PtSeTe (space group P-3m1, no. 164); rVV10; softest optical mode frequency at q = 0 (negative if unstable): 34.38 cm⁻¹
Cs2SeCl4Br2 (space group I4/mmm, no. 139), under biaxial strain of +3% in the (001) plane; DFT-r2SCAN; softest optical mode frequency at q = 0 (negative if unstable): 39.54 cm⁻¹; ε_∞ (isotropic average): 3.405; long-wavelength index of refraction (isotropic average): 1.845; extraordinary minus ordinary refractive index: 0.103
ordered In0.75Al0.25N (space group R3m, no. 160); DFT-PBEsol; softest optical mode frequency at q = 0 (negative if unstable): 62.76 cm⁻¹
Be2Si2P3Bi (space group C2, no. 5); PET-OMat-S (machine-learned potential); softest optical mode frequency at q = 0 (negative if unstable): 117.6 cm⁻¹
ordered In0.75Al0.25As (space group P3m1, no. 156), under biaxial strain of +1.5% in the (0001) plane; DFT-PBEsol; softest optical mode frequency at q = 0 (negative if unstable): 35.84 cm⁻¹
V2MoCu (space group Fm-3m); PET-OMat-S (machine-learned potential); softest optical mode frequency at q = 0 (negative if unstable): 179.9 cm⁻¹
CaMg2Hg2 (space group I4/mmm, no. 139); DFT-HSE06; softest optical mode frequency at q = 0 (negative if unstable): 48.42 cm⁻¹
ordered GeSe0.8Te0.2 (space group Immm, no. 71); PET-OMat-S (machine-learned potential); softest optical mode frequency at q = 0 (negative if unstable): -107.5 cm⁻¹
ordered Cs0.5K0.5CaAs (space group P4mm, no. 99); DFT-PBEsol; softest optical mode frequency at q = 0 (negative if unstable): 44.93 cm⁻¹; ε_∞ (isotropic average): 6.152; long-wavelength index of refraction (isotropic average): 2.480
PTaO4 (space group Cm, no. 8); SevenNet-l3i5 (machine-learned potential); softest optical mode frequency at q = 0 (negative if unstable): -503.2 cm⁻¹
Hf2WPd (space group P4/mmm), +3% uniaxial strain along [110]; DFT-HSE06; softest optical mode frequency at q = 0 (negative if unstable): 80.35 cm⁻¹
LaTiAs (space group P4/nmm, no. 129); DFT-PBEsol; softest optical mode frequency at q = 0 (negative if unstable): 85.16 cm⁻¹; 300 K lattice-scattering resistivity in the basal plane: 30.78 μΩ·cm; phonon-limited resistivity along the c axis at 300 K: 78.99 μΩ·cm; dimensionless electron–phonon coupling λ_el-ph: 0.257; electron MFP at 300 K: 5.531 nm